First-principles data

## La2Ni3Ga2 [P21/m], neutral vacancy on the La sublattice (12-fold site), 28-atom simulation cell, with respect to the elemental phases
PBEsol results
ΔEf: 2.95 eV

## Ti2VMoC4 [R3m], (11-20) surface, 7.5 Å film
r²SCAN+SOC results
workfunction: 3.96 eV

## Ta2SnO6 [C2/c], vanadium dopant on a Sn site, substitution level 1/4
PBEsol results
net spin magnetisation per cell: 3 Bohr magnetons
maximum site-projected spin moment: 1.902 Bohr magnetons

## Zr2AuAg(110) surface [P4/mmm], t_film = 4.3 Å
r²SCAN+SOC results
remark: doubtful: it includes the strain energy of another functional's geometry
surface energy γ: 1.47 J/m^2

## Mg2NbIr [F-43m], neutral Ir vacancy, 64-atom cell, from the pure elements
PET-OMAD-S (machine-learned potential) results
ΔEf: 4.38 eV

## Rh2ZnSn4(10-11) surface [R-3m], t_film = 11.1 Å
r2SCAN results
remark: doubtful
near-Fermi-level density of states (DOS, window half-width ≈ 0.2 eV): 0.510 states/eV per atom

## lacunar spinel V4AlS8 [F-43m], Br dopant on a S site (4-fold site), substitution level 1/16
r2SCAN results
average distance from the dopant site to its 4 nearest neighbors: 2.699 Å

## Rb2SrSnTe4(001) surface [I-42m], t_film = 15.9 Å
r2SCAN results
calculated bandgap energy: 1.33 eV

## ScCo4Sn2Ge4(100) surface [I-42m], t_film = 9.7 Å
LDA results
near-Fermi-level density of states (DOS, window half-width ≈ 0.2 eV): 0.653 states/eV per atom

## pyrite-type PbO2 [Pa-3], (110) surface, 7.6 Å film
WC results
remark: doubtful: it includes the strain energy of another functional's geometry
surface energy γ: 0.94 J/m^2

## Ca2Ag4ZnAl3 [P-4m2], neutral Ag vacancy (site 3 of 3), 30-atom cell
HSE06 results
near-Fermi-level density of states (DOS, window half-width ≈ 0.4 eV): 0.405 states/eV per atom

## NbIrCuAl [F-43m], Ge dopant on an Al site, substitution level 1/8
BEEF-vdW results
energy of substitution: 1.43 eV